First-principles data

- argutite (GeO2), sulfur-on-oxygen substitution (SO), charge state 0, orientational average: r²SCAN + T-matrix and Boltzmann transport (remark: this method missed its lab check) critical defect concentration for a 10% drop in κ_L at 300 K 3.3e+19 cm^-3, critical defect concentration for a 50% drop in κ_L at 300 K 5.2e+20 cm^-3
- gas-phase reaction TaF2Cl3 → TaF2Cl2 + Cl: CCSD(T)//PBE0-D3(BJ) BDE_298 387.0 kJ mol⁻¹
- atomic C on CO-precovered Rh(111) (6.0 CO/nm²), slab cell with a surface area of 1.01 nm²: rev-vdW-DF2 (remark: this method missed its lab check on clean surfaces) E_form using CH4 gas and H2 gas as references 1.67 eV, adsorption energy penalty vs. the clean surface (positive = weaker binding) 0.27 eV
- gas-phase dissociative ionization e⁻ + PH2(OtBu) → PH(OtBu)⁺ + H + 2 e⁻: PBE0-D3(BJ)//ωB97X-D3(BJ) (remark: not checked against measurements) minimum energy thermochemically required for the reaction at 0 K 10.58 eV
- interstitial hydrogen just below the Ni/Si-terminated (111) surface of NiSi, axes b < a < c, the most weakly bound atom of an adsorbed layer of 10.4 H atoms/nm² (8 per cell), with the others left on the surface, most stable site up to 2.15 Å deep: rev-vdW-DF2 (remark: this method missed its lab check on pure metals; reference state: metastable, as a structure with two adatoms bonded lies lower) relative energy (on-surface hydrogen taken as zero) 0.52 eV
- amorphous indium gallium zinc oxide with an atomic ratio of In:Ga:Zn = 1:1:4, Zn atom (bonded to 4 O; 2.42 Å from the defect) at an O vacancy holding two H (charge 0; as two H on metals; the missing O was bonded to 1 In and 3 Zn; nearest metals Zn at 1.9 Å, Zn at 2.1 Å, Zn at 2.3 Å, In at 2.6 Å and Zn at 3.1 Å): r2SCAN meta-GGA (remark: such values missed their lab check; a learned potential made the glass) electric quadrupole interaction constant C_Q(⁶⁷Zn) 22.6 MHz, EFG asymmetry parameter η 0.48
- amorphous Al2O3 with 7.2 OH per nm², carrying the product of MoCl5 → MoCl4* + Cl* (with one of the surface's O pulled off it and onto the Mo in the product's settled form, so that the unit has no bond to the surface), H2 adsorbed, 1.11 nm² cell: optB88-vdW//r²SCAN+rVV10 (remark: not checked against measurements; one patch of a glass that a learned potential made; the precursor's own reaction is doubtful; the slab has a lower form) molecular ΔE_ads (negative for binding) -0.08 eV
- adatom of niobium on C40 NbSi2(11-20) with both Nb and Si in the outermost layer, non-reconstructed surface, lowest-γ termination: r2SCAN meta-GGA (remark: not checked against measurements; a lower path may exist; may not be converged with the cell's size; uses lower magnetic states in which it wasn't relaxed; this ideal face wouldn't be stable in equilibrium) harmonic TST attempt frequency for the [001] hop 5.4 THz, imaginary frequency of the transition state for diffusion along [001] (absolute value) 3.3 THz
- free pair of neutral oxygen and mercury atoms, lowest-energy spin-unrestricted solution found: scalar-relativistic r²SCAN S² expectation value at an internuclear distance of 0.2 Å 0.00, S² expectation value at an internuclear distance of 0.25 Å 0.00, S² expectation value at an internuclear distance of 0.3 Å 0.00, S² expectation value at an internuclear distance of 0.35 Å 0.00, S² expectation value at an internuclear distance of 0.4 Å 0.00, S² expectation value at an internuclear distance of 0.45 Å 0.00
- one Br atom filling a single Mo vacancy 2.4 Å beneath the Si-terminated (110) facet of Mo3Si: rev-vdW-DF2 (remark: this method missed its lab check on pure metals; metastable, as a structure with a displaced host atom lies over 1 eV lower) substitution energy ΔE_sub (Br source: HBr gas minus 0.5 H2, Mo sink: solid Mo) 4.58 eV, segregation energy E_seg with respect to the same type of site at a depth of 4.1 Å (negative if this site is favoured) 0.09 eV
- an isolated pair of neutral He and Pt atoms, lowest electronic state found, relative to the separate atoms: scalar-relativistic PBE0 (remark: not checked against measurements; lacks spin-orbit coupling, which matters here) interaction energy at a separation of 2 Å 0.306 eV, interaction energy at a separation of 2.2 Å 0.175 eV, interaction energy at a separation of 2.4 Å 0.101 eV, interaction energy at a separation of 2.6 Å 0.056 eV
- HfCp(NMe2)3 adsorbed on amorphous SiO2 with 4.1 F per nm², intact molecule, surface coverage 0.69 nm^-2: HSE06-D3//r²SCAN+rVV10 (remark: not checked against measurements; one small patch, and a learned potential made the glass; the surface is metastable, as it has a lower form) adsorption energy E_ads (negative = exothermic) -1.12 eV
- an adlayer of WCp on Si-terminated tetragonal WSi2(112), 1.66 nm² cell: rev-vdW-DF2 (remark: not checked against measurements; a forced packing, past saturation) E_f per adsorbate at 4.8 nm⁻² (average, referenced to W(s), CH4(g) and H2(g)) 5.14 eV
- vacancy of B beside an adatom of H in free-standing monolayer h-BN: r²SCAN+rVV10+SOC (remark: the conduction band edge is a weakly bound state; an unsure charge correction; such values missed their lab check) charge-state transition level (−1/−2) under the CBM -0.03 eV
- 4H-SiC (space group P63mc), Nb on Si's site, on the 2a site with 4 C neighbours at a mean 1.88 Å, with the pure elements as reservoirs: r²SCAN with HSE06 band edges (remark: not checked against measurements) defect formation energy E^f for a mid-gap Fermi level 2.58 eV, most stable charge state with the Fermi level at midgap 1 e
- the reaction Al(CH3CH(CH2)CH3)3I* + Cu* → Al(CH3CH(CH2)CH3)2I* + Cu(CH3CH(CH2)CH3)* on Al-terminated θ-CuAl2(001): harmonic transition-state theory on RPBE//rev-vdW-DF2 (remark: the surface itself rearranges; the saddle is only one stage's, and another may be higher; DFT didn't follow the whole path; the saddle is mainly another motion than the bond's breaking) log10(k_f/s⁻¹) at 200 °C, per site at unit coverages 8.7, log10(k_f/s⁻¹) at 300 °C, per site at unit coverages 9.4, log10(k_f/s⁻¹) at 400 °C, per site at unit coverages 10.0